Calculated properties

aqueous oxidation of the Ge-Ge bond of GeH2(GeH3)-GeH3 (a cluster model of germanium) by H2O2 with HF, 1 mol dm⁻³ preassociated etchant, 3 further water molecules treated explicitly, oxidation in one elementary step by LC-ωPBE-D3(BJ)/SMD//B3LYP-D4 (remark: this method missed its lab check; B3LYP-D4 and ωB97M-V disagree, so the saddle may be misplaced; ωB97M-V's barriers for Ge and SiGe are far above those from measured etch rates) => Gibbs energy barrier at 25 °C (largest rise from the reactants or any minimum reached first) 196.3 kJ/mol, log10 of the Eyring rate per bond in s⁻¹ (25 °C, 1 mol/L of preassociated etchant) -21.6
aqueous cleavage of the B-N bond of B(OH)2-NHB(NH2)2 (a cluster model of boron nitride) by HF, plus 3 explicit H2O, etchant conc. 1 M, proceeding associatively by PBE0-D3(BJ)/SMD//B3LYP-D4 (remark: this method missed its lab check) => Gibbs energy barrier at 25 °C (largest rise from the reactants or any minimum reached first) 62.4 kJ/mol, log10 of the Eyring rate per bond in s⁻¹ (25 °C, 1 mol/L of etchant) 1.9
Ge–Ge scission by F⁻ in aqueous media (germanium modeled as the GeF3–GeH3 cluster), plus 3 explicit H2O, etchant conc. 1 M, proceeding associatively by LC-ωPBE-D3(BJ)/SMD//B3LYP-D4 (remark: this method missed its lab check; ωB97M-V's barriers for Ge and SiGe are far above those from measured etch rates) => Gibbs energy barrier at 25 °C (largest rise from the reactants or any minimum reached first) 154.1 kJ/mol, log10 of the Eyring rate per bond in s⁻¹ (25 °C, 1 mol/L of etchant) -14.2
aqueous cleavage of the Si-C bond of Si(OH)3-C≡CH (a cluster model of a low-k film, as made or after a plasma) by acid hydrolysis with H3O⁺, with 3 extra explicit water molecules and 1 M etchant, via an associative route other than the lowest route identified by ωB97M-V/C-PCM//B3LYP-D4 (remark: this method missed its lab check; probably too high, as the hydronium must stay beside the bond) => Gibbs energy barrier at 25 °C (largest rise from the reactants or any minimum reached first) 154.4 kJ/mol
Ge–O bond cleavage in Ge(OH)3-OGe(OH)3 (a cluster model of GeO2) by H2PO4⁻ in aqueous solution, with 3 extra explicit water molecules and 1 M etchant, via an associative route other than the lowest route identified by r²SCAN-D4/SMD//B3LYP-D4 (remark: this method missed its lab check) => Gibbs energy barrier at 25 °C (largest rise from the reactants or any minimum reached first) 36.6 kJ/mol
the aqueous cleavage of the Si-O bond of SiF3-OGe(OH)3 (a cluster model of SiGe's oxide) by OH⁻, 3 further explicit waters, etchant at 1 mol/L, associative path by ωB97M-V/SMD//B3LYP-D4 (remark: this method missed its lab check) => Gibbs energy barrier at 25 °C (largest rise from the reactants or any minimum reached first) 62.8 kJ/mol, log10 of the Eyring rate per bond in s⁻¹ (25 °C, 1 mol/L of etchant) 1.8
the aqueous cleavage of the Ge-O bond of Ge(OH)2F-OSiH3 (a cluster model of SiGe's oxide) by OH⁻, 3 further explicit waters, etchant at 1 mol/L, associative path by LC-ωPBE-D3(BJ)/SMD//B3LYP-D4 (remark: this method missed its lab check) => Gibbs energy barrier at 25 °C (largest rise from the reactants or any minimum reached first) 49.7 kJ/mol, log10 of the Eyring rate per bond in s⁻¹ (25 °C, 1 mol/L of etchant) 4.1
the aqueous cleavage of the Si-O bond of Si(CH3)3-OSi(CH3)3 by water, 3 further explicit waters, in pure water, direct path with no adduct by ωB97M-V/C-PCM//B3LYP-D4 (remark: this method missed its lab check) => Gibbs energy barrier at 25 °C (largest rise from the reactants or any minimum reached first) 175.7 kJ/mol, log10 of the Eyring rate per bond in s⁻¹ (25 °C, in pure water) -18.0
the aqueous cleavage of the Si-C bond of SiF3-CH(SiH3)2 (a cluster model of SiC or SiCO) by HF, 3 further explicit waters, etchant at 1 mol/L, associative path by ωB97M-V/C-PCM//B3LYP-D4 (remark: this method missed its lab check) => Gibbs energy barrier at 25 °C (largest rise from the reactants or any minimum reached first) 155.8 kJ/mol, log10 of the Eyring rate per bond in s⁻¹ (25 °C, 1 mol/L of etchant) -14.5
aqueous cleavage of the Si-O bond of Si(OH)3-OAl(OH)3⁻ (a cluster model of a silicate of Al) by water, in pure water, 3 extra waters treated explicitly, associative pathway other than the most favorable one found by PBE0-D3(BJ)/SMD//B3LYP-D4 (remark: this method missed its lab check; the metal has fewer neighbors than in many solids, so may react far more easily than its film; the metal may hold too few waters; forms with a further bridge, which can be much lower, were left out) => Gibbs energy barrier at 25 °C (largest rise from the reactants or any minimum reached first) 110.9 kJ/mol
aqueous oxidation of the Si-Si bond of SiH2(OH)-SiH2PH2 (a cluster model of phosphorus-doped silicon) by H2O2, 3 additional explicit waters, etchant concentration 1 mol L⁻¹, via a stepwise oxidation mechanism, not the lowest route located by r²SCAN-D4/SMD//B3LYP-D4 (remark: this method missed its lab check) => Gibbs energy barrier at 25 °C (largest rise from the reactants or any minimum reached first) 63.1 kJ/mol
aqueous cleavage of the Si-O bond of Si(OH)2(O⁻)-OSiH3 (a cluster model of SiO2 in an alkali) by acid hydrolysis with H3O⁺, plus 3 explicit H2O, etchant conc. 1 M, proceeding associatively by PBE0-D3(BJ)/SMD//B3LYP-D4 (remark: this method missed its lab check) => Gibbs energy barrier at 25 °C (largest rise from the reactants or any minimum reached first) 73.2 kJ/mol, log10 of the Eyring rate per bond in s⁻¹ (25 °C, 1 mol/L of etchant) 0.0
aqueous cleavage of the Ge-Ge bond of GeH2(GeH3)-GeH3 (a cluster model of germanium) by water (helped by F⁻), 3 extra explicit H2O, [etchant] = 1 M, direct route, no adduct by LC-ωPBE-D3(BJ)/SMD//B3LYP-D4 (remark: this method missed its lab check; ωB97M-V's barriers for Ge and SiGe are far above those from measured etch rates) => Gibbs energy barrier at 25 °C (largest rise from the reactants or any minimum reached first) 162.2 kJ/mol, log10 of the Eyring rate per bond in s⁻¹ (25 °C, 1 mol/L of etchant) -15.6
the aqueous cleavage of the Si-H bond of Si(OSiH3)3-H (a cluster model of silicon's native oxide) by water, 3 further explicit waters, in pure water, associative path by r²SCAN-D4/SMD//B3LYP-D4 (remark: this method missed its lab check) => Gibbs energy barrier at 25 °C (largest rise from the reactants or any minimum reached first) 87.3 kJ/mol, log10 of the Eyring rate per bond in s⁻¹ (25 °C, in pure water) -2.5
aqueous cleavage of the Si-O bond of Si(CH2SiH3)(OH)2-OSiH3 (a cluster model of a low-k film or a silane's monolayer) by acid hydrolysis with H3O⁺, plus 3 explicit H2O, etchant conc. 1 M, proceeding associatively by r²SCAN-D4/SMD//B3LYP-D4 (remark: this method missed its lab check; probably too high, as the hydronium must stay beside the bond) => Gibbs energy barrier at 25 °C (largest rise from the reactants or any minimum reached first) 96.4 kJ/mol, log10 of the Eyring rate per bond in s⁻¹ (25 °C, 1 mol/L of etchant) -4.1
reaction Si(OH)3-OGa(OH)2(H2O) + HF2⁻ (aqueous Si–O cleavage, Ga silicate cluster model), with 3 extra explicit water molecules and 1 M etchant, via an associative route other than the lowest route identified by LC-ωPBE-D3(BJ)/SMD//B3LYP-D4 (remark: this method missed its lab check; the metal has fewer neighbors than in many solids, so may react far more easily than its film; the metal may hold too few waters; forms with a further bridge, which can be much lower, were left out) => Gibbs energy barrier at 25 °C (largest rise from the reactants or any minimum reached first) 50.7 kJ/mol
Ge–Si bond cleavage in GeH2(SiH3)-SiH3 (a cluster model of SiGe) by OH⁻ in aqueous solution, 3 extra explicit H2O, [etchant] = 1 M, direct route, no adduct by ωB97M-V/C-PCM//B3LYP-D4 (remark: this method missed its lab check; ωB97M-V's barriers for Ge and SiGe are far above those from measured etch rates) => Gibbs energy barrier at 25 °C (largest rise from the reactants or any minimum reached first) 116.8 kJ/mol, log10 of the Eyring rate per bond in s⁻¹ (25 °C, 1 mol/L of etchant) -7.7
H3PO4-facilitated rupture of the Si–N linkage Si(OH)2-NH by H2O in a cyclic Si(OH)2NH(SiH2NH)2 cluster model of silicon nitride under aqueous conditions, plus 3 explicit H2O, etchant conc. 1 M, proceeding associatively by PBE0-D3(BJ)/SMD//B3LYP-D4 (remark: this method missed its lab check; ωB97M-V's Si-N barriers are far below those from measured etch rates) => Gibbs energy barrier at 25 °C (largest rise from the reactants or any minimum reached first) 41.7 kJ/mol, log10 of the Eyring rate per bond in s⁻¹ (25 °C, 1 mol/L of etchant) 5.5
the aqueous cleavage of the Si-O bond of SiF3-OPO(OH)2 (a cluster model of phosphosilicate glass) by HF2⁻, 3 further explicit waters, etchant at 1 mol/L, an alternative to the lowest path found, associative path by r²SCAN-D4/SMD//B3LYP-D4 (remark: this method missed its lab check) => Gibbs energy barrier at 25 °C (largest rise from the reactants or any minimum reached first) 35.8 kJ/mol
Si–Cl bond scission in SiCl2(OH)-Cl by F⁻(aq), plus 3 explicit H2O, etchant conc. 1 M, proceeding associatively by PBE0-D3(BJ)/SMD//B3LYP-D4 (remark: this method missed its lab check) => Gibbs energy barrier at 25 °C (largest rise from the reactants or any minimum reached first) 39.5 kJ/mol, log10 of the Eyring rate per bond in s⁻¹ (25 °C, 1 mol/L of etchant) 5.9
H3PO4-induced Si–N scission of Si(OSiH3)(NH2)2-NHSiH3 (SiON cluster model) in water, with 3 extra explicit water molecules and 1 M etchant, via an associative route other than the lowest route identified by LC-ωPBE-D3(BJ)/SMD//B3LYP-D4 (remark: this method missed its lab check; rough, as a constrained structure stands in for a saddle; ωB97M-V's Si-N barriers are far below those from measured etch rates) => Gibbs energy barrier at 25 °C (largest rise from the reactants or any minimum reached first) 62.8 kJ/mol
HCl-induced scission of the Ge–O linkage of Ge(OH)3-OH in the aqueous phase, microsolvated by 3 additional H2O, c(preassociated etchant) = 1 mol/L, competing associative path, not the lowest path found by ωB97M-V/C-PCM//B3LYP-D4 (remark: this method missed its lab check) => Gibbs energy barrier at 25 °C (largest rise from the reactants or any minimum reached first) 21.2 kJ/mol
rupture of the silicon–oxygen bond of the low-k organosilicate model compound Si(CH3)2(OH)-OSi(OH)3 by the HF2⁻ anion in an aqueous medium, 3 extra explicit H2O, [etchant] = 1 M, direct route, no adduct by r²SCAN-D4/SMD//B3LYP-D4 (remark: this method missed its lab check; a lower path may exist) => Gibbs energy barrier at 25 °C (largest rise from the reactants or any minimum reached first) 87.1 kJ/mol, log10 of the Eyring rate per bond in s⁻¹ (25 °C, 1 mol/L of etchant) -2.5
aqueous-phase scission of the gallium–antimony bond in Ga(OH)2(H2O)-SbH2 (a molecular model for GaSb) by HF, pathway with the entering group first bound to the metal, at 1 M etchant with 3 more explicit waters by r²SCAN-D4/SMD//B3LYP-D4 (remark: this method missed its lab check; the metal has fewer neighbors than in many solids, so may react far more easily than its film; the metal may hold too few waters; ωB97M-V's barriers on metals are below measured ones) => Gibbs energy barrier at 25 °C (largest rise from the reactants or any minimum reached first) 104.3 kJ/mol, log10 of the Eyring rate per bond in s⁻¹ (25 °C, 1 mol/L of etchant) -5.5